Calculated properties

* La2Al2Ge in No. 63: LAK D(E) averaged from about 0.2 eV below to about 0.2 eV above E_F 0.673 states/eV per atom
* Fe3As in No. 223: r2SCAN D(E) averaged from about 0.2 eV below to about 0.2 eV above E_F 0.562 states/eV per atom, degree of spin polarisation around E_F -33.76 %, largest local magnetic moment (spin contribution) 2.765 Bohr magnetons
* Ag3C in No. 182, lattice parameters set to Pd3C values: LDA D(E) averaged from about 0.2 eV below to about 0.2 eV above E_F 0.614 states/eV per atom
* MnFe2PdPt2 in P4mm, on the lattice of MnFe2PdNi2: HSEsol D(E) averaged from about 0.2 eV below to about 0.2 eV above E_F 0.296 states/eV per atom, degree of spin polarisation around E_F -46.04 %, largest local magnetic moment (spin contribution) 4.175 Bohr magnetons
* AgCu3 in No. 12, (001) plane strained biaxially by -1.2%: LDA D(E) averaged from about 0.2 eV below to about 0.2 eV above E_F 0.283 states/eV per atom, Fermi-surface average of v_F 10.42 10⁵ m/s, E(ε) − E(0) 1.249 meV/atom, average in-plane normal stress (+ tensile, − compressive) -1.583 GPa
* Y2ZrN3 in No. 164: HSE06 D(E) averaged from about 0.2 eV below to about 0.2 eV above E_F 0.154 states/eV per atom
* CoNi5 in P4/mmm, +1.5% biaxial strain in the (001) plane, other dimensions held: HSE06 D(E) averaged from about 0.2 eV below to about 0.2 eV above E_F 0.426 states/eV per atom, degree of spin polarisation around E_F -55.39 %, largest local magnetic moment (spin contribution) 2.166 Bohr magnetons
* W2VSe4Te2 in No. 156, (0001) plane strained biaxially by -1%: rVV10 D(E) averaged from about 0.2 eV below to about 0.2 eV above E_F 0.239 states/eV per atom, largest local magnetic moment (spin contribution) 0.816 Bohr magnetons, E(ε) − E(0) 2.160 meV/atom, average in-plane normal stress (+ tensile, − compressive) -1.569 GPa
* Ta2MoCoIr2Si3 in No. 38: r²SCAN-L D(E) averaged from about 0.2 eV below to about 0.2 eV above E_F 0.790 states/eV per atom
* Ge3Bi4 in No. 215, under 2 GPa: r2SCAN D(E) averaged from about 0.2 eV below to about 0.2 eV above E_F 0.115 states/eV per atom
* Ba2IrO4 in No. 139, ε_biax = +1.6% in the (100) plane, all other strains zero: r²SCAN+SOC D(E) averaged from about 0.2 eV below to about 0.2 eV above E_F 0.442 states/eV per atom
* TiZrCN in No. 99: HSE12s D(E) averaged from about 0.2 eV below to about 0.2 eV above E_F 0.180 states/eV per atom
* RuNi3Cu4 in No. 35: BEEF-vdW D(E) averaged from about 0.2 eV below to about 0.2 eV above E_F 1.176 states/eV per atom, degree of spin polarisation around E_F -40.98 %, largest local magnetic moment (spin contribution) 0.593 Bohr magnetons
* NiAgBr6 in No. 12: optB88-vdW D(E) averaged from about 0.2 eV below to about 0.2 eV above E_F 0.745 states/eV per atom
* Fe4Ir3Ni in No. 139: vdW-DF-cx (remark: not the ground state) D(E) averaged from about 0.2 eV below to about 0.2 eV above E_F 1.161 states/eV per atom, degree of spin polarisation around E_F 21.97 %, largest local magnetic moment (spin contribution) 2.116 Bohr magnetons
* SrPd2GaP in I4mm: PBEsol D(E) averaged from about 0.2 eV below to about 0.2 eV above E_F 0.588 states/eV per atom